First-principles data

DFT-LDA gives rutile (TiO2) (+2% axial strain in the [001] direction) an energy difference ΔE with respect to the unstrained lattice of 4.892 meV/atom and a uniaxial stress (+ tensile, − compressive) of 7.746 GPa. r2SCAN meta-GGA gives C2 Ge1 Pb3 in P63mc a near-Fermi-level density of states (DOS, window half-width ≈ 0.4 eV) of 0.256 states/eV per atom. DFT (PBE) gives Ge1 Si4 in C2/m (+1% axial strain in the [010] direction) a m_e* of 0.28 m₀. DFT (PBE) gives S1 Sn5 Te4 in I4/mmm (+0.75% axial strain in the [001] direction) an energy difference ΔE with respect to the unstrained lattice of 0.539 meV/atom and a uniaxial stress (+ tensile, − compressive) of 0.729 GPa. DFT (PBE) predicts that B2 Co1 Fe1 in Imma (remark: doubtful: it includes the strain energy of another functional's geometry) has a ΔH_f of -0.35 eV atom⁻¹. DFT (PBEsol) gives MnCoNi6 in P4/mmm (-3% uniaxial strain along [110]) a computed VBM–CBM gap of 0.00 eV. DFT-LDA gives Cd1 Hg1 Te2 in P3m1 (under biaxial strain of +1.5% in the (0001) plane) a lowest zone-centre optic mode frequency (negative when imaginary) of 22.91 1/cm. DFT-LDA gives Sb in Cmce (2 GPa) a near-Fermi-level density of states (DOS, window half-width ≈ 0.4 eV) of 0.350 states/eV per atom. DFT (PBE) gives As1 Ga2 P1 in P3m1 (shear strain of +4.5% between the [11-20] and [1-100] directions) a m_h* (harmonic average over directions) of 0.108 m₀, an energy difference ΔE with respect to the unstrained lattice of 5.631 meV/atom and a shear stress τ of 2.067 GPa. DFT (PBEsol) gives Co1 Ni1 Si4 in P4/mmm (under biaxial strain of -1.5% in the (001) plane) a lowest zone-centre optic mode frequency (negative when imaginary) of 195.2 1/cm. PET-OMAD-S (machine-learned potential) predicts that La2CuAl in P4/mmm (remark: doubtful: it relaxed to a cell whose proportions differ from the given one's by over 8%) has an average volume per atom of 24.0 Å^3/atom. DFT (PBE) predicts that L12 ScAl3 (remark: doubtful) has a Fermi-surface average of v_F of 7.211 10⁵ m/s.